{"compound": "OsAl", "space_group": "Pm-3m", "system": "freestanding 1.05-nm-thick (100)-oriented thin film, conduction along [011] at 300 K, 7 layers of atoms, each face ending in aluminum", "method": "DFT (r2SCAN)", "remark": "not checked against measurements", "ballistic conductance normalised to width [G₀/nm]": 12.0, "Sharvin conductance per unit area [×10¹⁵ S/m²]": 0.885, "ballistic conductance per unit area normalised by its bulk value": 0.652, "σ/σ_bulk in the constant relaxation time approximation with τ = τ_bulk": 0.541}
{"compound": "MoP", "space_group": "P-6m2", "system": "freestanding 1.13-nm-thick (11-20)-oriented thin film, 7 atomic layers thick, top surface covered by an ordered nitrogen overlayer at 5.6 atoms nm⁻², T = 300 K, current ∥ [0001]", "method": "PBEsol + non-self-consistent spin-orbit coupling on rescaled r2SCAN geometries", "remark": "not checked against measurements; functionals differ widely on its moments", "ballistic conductance per width G/W at -0.2 eV relative to the Fermi level [G₀/nm]": 6.02, "ballistic conductance per width G/W at -0.1 eV relative to the Fermi level [G₀/nm]": 7.42, "ballistic conductance per width G/W at +0.1 eV relative to the Fermi level [G₀/nm]": 6.23, "ballistic conductance per width G/W at +0.2 eV relative to the Fermi level [G₀/nm]": 5.71}
{"compound": "Co", "space_group": "P63/mmc", "system": "freestanding 0.79-nm-thick (0001)-oriented thin film, 4 atomic layers thick, top surface covered by an ordered fluorine overlayer at 9.6 atoms nm⁻², T = 300 K, current ∥ [1-100]", "method": "r2SCAN on rescaled PBEsol geometries", "remark": "not checked against measurements; a lower magnetic state may have been missed", "ballistic conductance per width G/W at -0.2 eV relative to the Fermi level [G₀/nm]": 9.64, "ballistic conductance per width G/W at -0.1 eV relative to the Fermi level [G₀/nm]": 9.49, "ballistic conductance per width G/W at +0.1 eV relative to the Fermi level [G₀/nm]": 9.19, "ballistic conductance per width G/W at +0.2 eV relative to the Fermi level [G₀/nm]": 9.73}
{"compound": "Ru2Si", "space_group": "Pnma", "system": "free-standing 0.7 nm thick (100) film, 16 atomic layers, both faces Ru-terminated and cut 0.18 Å above the next Si layer, 300 K, current along [010]", "method": "PBEsol on rescaled r2SCAN geometries", "remark": "not checked against measurements; functionals differ widely on its moments", "ballistic conductance per width G/W at -0.2 eV relative to the Fermi level [G₀/nm]": 7.42, "ballistic conductance per width G/W at -0.1 eV relative to the Fermi level [G₀/nm]": 6.82, "ballistic conductance per width G/W at +0.1 eV relative to the Fermi level [G₀/nm]": 7.54, "ballistic conductance per width G/W at +0.2 eV relative to the Fermi level [G₀/nm]": 5.73}
{"compound": "Pd2Si", "space_group": "P-62m", "system": "freestanding 0.19-nm-thick (0001)-oriented thin film, 1-layer slab, Pd/Si termination on both surfaces, cleavage plane 1.75 Å above the next Pd/Si plane, 300 K, transport along [11-20]", "method": "DFT (r2SCAN)", "remark": "not checked against measurements", "ballistic conductance per width G/W at +0.1 eV relative to the Fermi level [G₀/nm]": 3.81}
{"compound": "Al3Ir", "space_group": "P63/mmc", "system": "free-standing 0.21 nm thick (11-20) film, 1 atomic layer, 300 K, current along [0001]", "method": "RPBE on rescaled r2SCAN geometries", "remark": "not checked against measurements; partly reconstructed from the ideal cut", "ballistic conductance normalised to width [G₀/nm]": 2.40, "Sharvin conductance per unit area [×10¹⁵ S/m²]": 0.861, "ballistic conductance per unit area normalised by its bulk value": 2.28, "σ/σ_bulk in the constant relaxation time approximation with τ = τ_bulk": 2.00}
{"compound": "RhSi", "space_group": "Pnma", "system": "freestanding 1.28-nm-thick (001)-oriented thin film, slab of 16 atomic planes cleaved to leave Si 0.93 Å above the underlying Rh plane on each face, conduction along [010] at 300 K", "method": "RPBE on rescaled r2SCAN geometries", "remark": "not checked against measurements", "ballistic conductance normalised to width [G₀/nm]": 8.39, "Sharvin conductance per unit area [×10¹⁵ S/m²]": 0.504, "ballistic conductance per unit area normalised by its bulk value": 1.38, "σ/σ_bulk in the constant relaxation time approximation with τ = τ_bulk": 1.26}
{"compound": "TaN", "space_group": "Fm-3m", "system": "free-standing 0.22 nm thick (100) film, 1 atomic layer, 300 K, current along [011]", "method": "PBEsol on rescaled r2SCAN geometries", "remark": "not checked against measurements", "ballistic conductance normalised to width [G₀/nm]": 5.72, "Sharvin conductance per unit area [×10¹⁵ S/m²]": 2.03, "ballistic conductance per unit area normalised by its bulk value": 1.22, "σ/σ_bulk in the constant relaxation time approximation with τ = τ_bulk": 0.820, "majority-spin fraction of the ballistic conductance [%]": 52}
{"compound": "Ta2N", "space_group": "P-3m1", "system": "freestanding 1.96-nm-thick (0001)-oriented thin film, slab of 12 atomic planes cleaved to leave Ta 1.26 Å above the underlying N plane on each face, conduction along [1-100] at 300 K", "method": "RPBE on rescaled r2SCAN geometries", "remark": "not checked against measurements", "ballistic conductance per width G/W at -0.2 eV relative to the Fermi level [G₀/nm]": 14.9, "ballistic conductance per width G/W at -0.1 eV relative to the Fermi level [G₀/nm]": 14.6, "ballistic conductance per width G/W at +0.1 eV relative to the Fermi level [G₀/nm]": 14.7, "ballistic conductance per width G/W at +0.2 eV relative to the Fermi level [G₀/nm]": 14.8}
{"compound": "OsSi", "space_group": "Pm-3m", "system": "freestanding 1.91-nm-thick (100)-oriented thin film, conduction along [011] at 300 K, 13 layers of atoms, each face ending in silicon", "method": "RPBE on rescaled r2SCAN geometries", "remark": "not checked against measurements; functionals differ widely on its moments", "ballistic conductance normalised to width [G₀/nm]": 14.6, "Sharvin conductance per unit area [×10¹⁵ S/m²]": 0.586, "ballistic conductance per unit area normalised by its bulk value": 1.22, "σ/σ_bulk in the constant relaxation time approximation with τ = τ_bulk": 0.763}
{"compound": "PtAl2", "space_group": "Fm-3m", "system": "freestanding 0.21-nm-thick (110)-oriented thin film, conduction along [001] at 300 K, thickness of 1 atomic plane", "method": "RPBE on rescaled r2SCAN geometries", "remark": "not checked against measurements", "ballistic conductance per width G/W at -0.2 eV relative to the Fermi level [G₀/nm]": 1.99, "ballistic conductance per width G/W at -0.1 eV relative to the Fermi level [G₀/nm]": 2.33, "ballistic conductance per width G/W at +0.1 eV relative to the Fermi level [G₀/nm]": 2.88, "ballistic conductance per width G/W at +0.2 eV relative to the Fermi level [G₀/nm]": 3.11}
{"compound": "Ta2Si", "space_group": "I4/mcm", "system": "freestanding 0.78-nm-thick (101)-oriented thin film, slab of 12 atomic planes cleaved to leave Ta 0.34 Å above the underlying Si plane on each face, conduction along [010] at 300 K", "method": "DFT (r2SCAN)", "remark": "not checked against measurements", "ballistic conductance per width G/W at -0.2 eV relative to the Fermi level [G₀/nm]": 3.67, "ballistic conductance per width G/W at -0.1 eV relative to the Fermi level [G₀/nm]": 4.14, "ballistic conductance per width G/W at +0.1 eV relative to the Fermi level [G₀/nm]": 3.63, "ballistic conductance per width G/W at +0.2 eV relative to the Fermi level [G₀/nm]": 3.85}
{"compound": "PtAl", "space_group": "P213", "system": "freestanding 1.22-nm-thick (100)-oriented thin film, 10 atomic planes, top and bottom Al/Pt-terminated and truncated 0.92 Å above the next Al/Pt plane, ordered H adatoms on the top face at a coverage of 4.2 nm⁻², 300 K, in-plane transport along the less conducting <100> axis", "method": "DFT (r2SCAN)", "remark": "not checked against measurements", "ballistic conductance per width G/W at -0.2 eV relative to the Fermi level [G₀/nm]": 4.06, "ballistic conductance per width G/W at -0.1 eV relative to the Fermi level [G₀/nm]": 4.00, "ballistic conductance per width G/W at +0.1 eV relative to the Fermi level [G₀/nm]": 4.79, "ballistic conductance per width G/W at +0.2 eV relative to the Fermi level [G₀/nm]": 4.94}
{"compound": "MoSi2", "space_group": "I4/mmm", "system": "freestanding 1.13-nm-thick (110)-oriented thin film, 5 atomic layers thick, top surface covered by an ordered chlorine overlayer at 5.6 atoms nm⁻², T = 300 K, current ∥ [1-1-1]", "method": "RPBE on rescaled r2SCAN geometries", "remark": "not checked against measurements", "ballistic conductance per width G/W at -0.2 eV relative to the Fermi level [G₀/nm]": 5.50, "ballistic conductance per width G/W at -0.1 eV relative to the Fermi level [G₀/nm]": 5.24, "ballistic conductance per width G/W at +0.1 eV relative to the Fermi level [G₀/nm]": 5.52, "ballistic conductance per width G/W at +0.2 eV relative to the Fermi level [G₀/nm]": 5.27}
{"compound": "Nb3Al", "space_group": "Pm-3n", "system": "free-standing 0.49 nm thick (111) film, 7 atomic layers, both faces Al-terminated, 300 K, current along [10-1]", "method": "RPBE on rescaled r2SCAN geometries", "remark": "not checked against measurements; very sensitive to the Fermi level", "ballistic conductance normalised to width [G₀/nm]": 2.65, "Sharvin conductance per unit area [×10¹⁵ S/m²]": 0.417, "ballistic conductance per unit area normalised by its bulk value": 0.422, "σ/σ_bulk in the constant relaxation time approximation with τ = τ_bulk": 0.378}
{"compound": "CoSi", "space_group": "P213", "system": "freestanding 3.07-nm-thick (100)-oriented thin film, at 300 K, transport along the better-conducting in-plane <100> axis, 56 atomic layers thick, two Co/Si surfaces each cut 1.32 Å above the adjacent Co/Si layer", "method": "PBEsol on rescaled r2SCAN geometries", "remark": "not checked against measurements; functionals differ widely on its moments", "ballistic conductance per width G/W at -0.2 eV relative to the Fermi level [G₀/nm]": 10.2, "ballistic conductance per width G/W at -0.1 eV relative to the Fermi level [G₀/nm]": 7.74, "ballistic conductance per width G/W at +0.1 eV relative to the Fermi level [G₀/nm]": 6.40, "ballistic conductance per width G/W at +0.2 eV relative to the Fermi level [G₀/nm]": 8.54}
{"compound": "TiSi2", "space_group": "Fddd", "system": "freestanding 0.87-nm-thick (111)-oriented thin film, axes labelled so that a is shortest and c longest, 14-layer slab, both surfaces Si-terminated, cut plane 0.28 Å above the next Si layer, 4.4 F atoms/nm² in an ordered overlayer on the upper surface, T = 300 K, transport along [10-1]", "method": "DFT (r2SCAN)", "remark": "not checked against measurements", "ballistic conductance normalised to width [G₀/nm]": 3.94, "Sharvin conductance per unit area [×10¹⁵ S/m²]": 0.351, "ballistic conductance per unit area normalised by its bulk value": 0.603, "σ/σ_bulk in the constant relaxation time approximation with τ = τ_bulk": 0.371}
{"compound": "Al3Zr", "space_group": "I4/mmm", "system": "freestanding 0.83-nm-thick (101)-oriented thin film, D0₂₃, 17 atomic layers, symmetric Al termination, cleaved 0.49 Å above the next Al plane, 300 K, transport along [010]", "method": "PBEsol + non-self-consistent spin-orbit coupling on rescaled r2SCAN geometries", "remark": "not checked against measurements", "ballistic conductance per width G/W at -0.2 eV relative to the Fermi level [G₀/nm]": 4.50, "ballistic conductance per width G/W at -0.1 eV relative to the Fermi level [G₀/nm]": 3.89, "ballistic conductance per width G/W at +0.1 eV relative to the Fermi level [G₀/nm]": 4.30, "ballistic conductance per width G/W at +0.2 eV relative to the Fermi level [G₀/nm]": 4.23}
{"compound": "Mo3Si", "space_group": "Pm-3n", "system": "freestanding 0.74-nm-thick (111)-oriented thin film, conduction along [10-1] at 300 K, 11 layers of atoms, each face ending in silicon", "method": "PBEsol + non-self-consistent spin-orbit coupling on rescaled r2SCAN geometries", "remark": "not checked against measurements", "ballistic conductance normalised to width [G₀/nm]": 3.07, "Sharvin conductance per unit area [×10¹⁵ S/m²]": 0.323, "ballistic conductance per unit area normalised by its bulk value": 0.424, "σ/σ_bulk in the constant relaxation time approximation with τ = τ_bulk": 0.104}
{"compound": "NbP", "space_group": "I41md", "system": "free-standing 0.67 nm thick (100) film, 4 atomic layers, with 2.6 N atoms/nm² adsorbed in an ordered layer on the top face, 300 K, current along [001]", "method": "PBEsol + non-self-consistent spin-orbit coupling on rescaled r2SCAN geometries", "remark": "not checked against measurements; functionals differ widely on its moments", "ballistic conductance normalised to width [G₀/nm]": 2.36, "Sharvin conductance per unit area [×10¹⁵ S/m²]": 0.275, "ballistic conductance per unit area normalised by its bulk value": 11.0, "σ/σ_bulk in the constant relaxation time approximation with τ = τ_bulk": 6.78, "ballistic conductance relative to the clean film along the same crystal direction": 1.03}
{"compound": "NbSi2", "space_group": "P6222", "system": "free-standing 1.1 nm thick (0001) film, 5 atomic layers, 300 K, current along [11-20]", "method": "RPBE on rescaled r2SCAN geometries", "remark": "not checked against measurements", "ballistic conductance per width G/W at -0.2 eV relative to the Fermi level [G₀/nm]": 7.29, "ballistic conductance per width G/W at -0.1 eV relative to the Fermi level [G₀/nm]": 7.83, "ballistic conductance per width G/W at +0.1 eV relative to the Fermi level [G₀/nm]": 7.02, "ballistic conductance per width G/W at +0.2 eV relative to the Fermi level [G₀/nm]": 6.83}
{"compound": "Pt", "space_group": "Fm-3m", "system": "freestanding 0.68-nm-thick (111)-oriented thin film, 3 atomic layers thick, top surface covered by an ordered hydrogen overlayer at 7.5 atoms nm⁻², T = 300 K, current ∥ [1-21]", "method": "DFT (PBEsol)", "remark": "not checked against measurements", "ballistic conductance per width G/W at -0.2 eV relative to the Fermi level [G₀/nm]": 14.0, "ballistic conductance per width G/W at -0.1 eV relative to the Fermi level [G₀/nm]": 13.9, "ballistic conductance per width G/W at +0.1 eV relative to the Fermi level [G₀/nm]": 13.6, "ballistic conductance per width G/W at +0.2 eV relative to the Fermi level [G₀/nm]": 12.5}
{"compound": "ScAl", "space_group": "Pm-3m", "system": "freestanding 0.48-nm-thick (110)-oriented thin film, number of atomic layers: 2, T: 300 K, transport axis: [1-10]", "method": "DFT (r2SCAN)", "remark": "not checked against measurements", "ballistic conductance per width G/W at -0.2 eV relative to the Fermi level [G₀/nm]": 3.67, "ballistic conductance per width G/W at -0.1 eV relative to the Fermi level [G₀/nm]": 4.25, "ballistic conductance per width G/W at +0.1 eV relative to the Fermi level [G₀/nm]": 4.57, "ballistic conductance per width G/W at +0.2 eV relative to the Fermi level [G₀/nm]": 3.80}
{"compound": "Os", "space_group": "P63/mmc", "system": "free-standing 0.65 nm thick (0001) film, 3 atomic layers, with 7.7 H atoms/nm² adsorbed in an ordered layer on the top face, 300 K, current along [1-100]", "method": "DFT (r2SCAN)", "remark": "not checked against measurements", "ballistic conductance per width G/W at -0.2 eV relative to the Fermi level [G₀/nm]": 10.3, "ballistic conductance per width G/W at -0.1 eV relative to the Fermi level [G₀/nm]": 10.7, "ballistic conductance per width G/W at +0.1 eV relative to the Fermi level [G₀/nm]": 11.1, "ballistic conductance per width G/W at +0.2 eV relative to the Fermi level [G₀/nm]": 11.1}
{"compound": "AuAl2", "space_group": "Fm-3m", "system": "freestanding 1.1-nm-thick (100)-oriented thin film, conduction along [011] at 300 K, 7 layers of atoms, each face ending in aluminum", "method": "RPBE on rescaled r2SCAN geometries", "remark": "not checked against measurements", "ballistic conductance normalised to width [G₀/nm]": 10.7, "Sharvin conductance per unit area [×10¹⁵ S/m²]": 0.743, "ballistic conductance per unit area normalised by its bulk value": 1.06, "σ/σ_bulk in the constant relaxation time approximation with τ = τ_bulk": 0.909}
{"compound": "CuAl2", "space_group": "I4/mcm", "system": "free-standing 0.8 nm thick (100) film, 8 atomic layers, both faces Al-terminated and cut 1.09 Å above the next Al layer, with 3.5 N atoms/nm² adsorbed in an ordered layer on the top face, 300 K, current along [010]", "method": "DFT (r2SCAN)", "remark": "not checked against measurements; partly reconstructed from the ideal cut", "ballistic conductance per width G/W at -0.2 eV relative to the Fermi level [G₀/nm]": 5.01, "ballistic conductance per width G/W at -0.1 eV relative to the Fermi level [G₀/nm]": 5.62, "ballistic conductance per width G/W at +0.1 eV relative to the Fermi level [G₀/nm]": 5.23, "ballistic conductance per width G/W at +0.2 eV relative to the Fermi level [G₀/nm]": 4.77}
{"compound": "Ti", "space_group": "P63/mmc", "system": "freestanding 0.46-nm-thick (0001)-oriented thin film, number of atomic layers: 2, T: 300 K, transport axis: [1-100]", "method": "RPBE on rescaled r2SCAN geometries", "remark": "not checked against measurements", "ballistic conductance normalised to width [G₀/nm]": 3.05, "Sharvin conductance per unit area [×10¹⁵ S/m²]": 0.505, "ballistic conductance per unit area normalised by its bulk value": 0.839, "σ/σ_bulk in the constant relaxation time approximation with τ = τ_bulk": 0.654, "relative contribution of the higher-conductance spin channel to the ballistic conductance [%]": 50}